bare Ir(111), C atom (in CH3Cl2Si; bonded to 3 H and Si) of reacted SiMeCl3 (split into CH3Cl2Si (on Ir) and Cl (on Ir)), coverage 0.98 per nm² | r2SCAN+rVV10 (remark: other products may be lower) | r(C-H): 1.09 Å | r(C-Si): 1.86 Å | vertical offset Δz from the highest non-H atom of the pre-adsorption surface: 3.5 Å
polar orthorhombic (Pca21) ZrO2 with Ca on 3.12% of the cation sites and compensating vacancies on 1.56% of the O sites, biaxially strained (+2%) (001) film, single Zr31CaO63 SQS, coherent polarization reversal through the tetragonal structure | HSE06 on r2SCAN+rVV10 geometries (remark: not checked against measurements; the tetragonal structure is no minimum here, so the path may pass by others) | barrier height for polarization switching: 31.7 meV per formula unit